DFT results

La2ZnNiS6 (P1) was studied in r2SCAN+rVV10 (remark: the magnetic order is undecided), where its net magnetic moment μ equals 0.00 μB/atom.
CsMg(BF4)3 (R-3) was studied in r2SCAN, where its formation energy equals -3.27 eV/atom.
Within r2SCAN, VSb2O4 (P42/mbc) is found to have a crystal density of 5.79 g/cc, an energy relative to competing phases of 107 meV atom⁻¹, an E_coh of 4.72 eV/atom and a DOS at the Fermi level of 0.12 per eV per atom.
Ba3HfSe5 (P-1) was studied in r2SCAN, where its formation energy equals -2.08 eV/atom.
YIn(BO3)2 (R-3) was studied in r2SCAN, where its volume per atom equals 11.2 Å³/atom.
K2Gd3YCl8 (P-1) was studied in r2SCAN, where its maximum atomic magnetic moment μ_max equals 7.19 μ_B, its magnetization equals 0.00 T and its energy of the lowest non-ferromagnetic order relative to the ferromagnetic state equals -43 meV per magnetic atom.
ordered Cs1.75K0.25TlMnBr2Cl4 (C2) was studied in HSE06, where its average altermagnetic spin splitting (HSE06) equals 0.158 eV.
ordered Sc0.5Ga0.5N (P63mc) was studied in r2SCAN, where its crystal density equals 5.05 g/cc and its E_coh equals 5.34 eV/atom.